Computed values

crystal & system & theory & remark & result \\
\hline
otherwise H-covered Si(001)-2×1 & band of the symmetric Ge-H stretch of GeH3 bonded to Ge (one mode per cell) at the reacting site after the step Ge2H6(g) → GeH3* + GeH3* (at the two atoms of one dimer (bare Si and bare Ge)), 2.4 nm² cell & r²SCAN+rVV10 & not checked against measurements; the product may have lower forms & infrared intensity (per cell, field normal to the surface) 41 km/mol \\
(101)-oriented alpha-cristobalite SiO2 with 4.9 Q3 Si-OH surface sites per nm² & band of the antisymmetric C-H stretch of CH3 bonded to Si (6 modes per cell) at the reacting site before the step O-SiMe3* + AlMe2(OiPr) → O-AlMe(OiPr)* + SiMe4 (earlier: SiMe3(NMe2) binds at O-H and loses NMe2 as HNMe2), cell area 1.6 nm² & PBEsol & not checked against measurements; rough, from few k-points & infrared intensity (per cell, summed over both in-plane directions) 15 km/mol \\
β-Si3N4(0001) with 6.0 NH2/nm² and 6.0 NH/nm² & band of the antisymmetric N-H stretch of weakly hydrogen-bonded NH2 bonded to Si (one mode per cell) at the reacting site after the step N-H* + N-HfCl3* → (N)2HfCl2* + HCl (earlier: HfCl4 binds at N-H and loses Cl as HCl), cell area 1.5 nm² & PBEsol & not checked against measurements; another conformer than in r2SCAN+rVV10; the product may have lower forms & infrared intensity (per cell, field normal to the surface) 6.7 km/mol \\
a-InGaZnO4 terminated by OH at an areal density of 6.9 nm⁻² & band of the bend of OH bonded to Ga and In (the lower in wavenumber of 2 such; one mode per cell) at the reacting site after the step O-H* + HfCl4 → O-HfCl3* + HCl, cell area 1.2 nm² & PBEsol & not checked against measurements; one small patch, and a learned potential made the glass; the product may have lower forms; rough, from few k-points & infrared intensity (per cell, summed over both in-plane directions) 100 km/mol \\